Calculated properties

* cubic ordered Mg$_{0.75}$Cd$_{0.25}$ (space group #221), (111) surface plane, 10.0 Å slab: r2SCAN meta-GGA work function 4.02 eV